LDA gives tetragonal (P42/nmc) Hf0.5Zr0.5O2:Ba with Ba at a cation-site fraction of 3.12% and compensating V_O at an O-site fraction of 1.56% (-1% biaxial strain relative to the polar phase's (111) plane, lowest-energy orientation for this phase, one Zr16Hf15BaO63 SQS cell) (remark: the same calculation in r2SCAN+rVV10 missed its lab check; the tetragonal cell is distorted, and is tetragonal only on average) an average clamped static dielectric constant of 28.9, a strain-clamped static relative permittivity normal to the film, c axis at about 55° to the normal of 30.6, a lowest eigenvalue of the clamped static dielectric tensor of 25.5, an intermediate principal value of the clamped static dielectric tensor of 29.3 and a maximum principal static dielectric constant, strain-clamped of 32.0.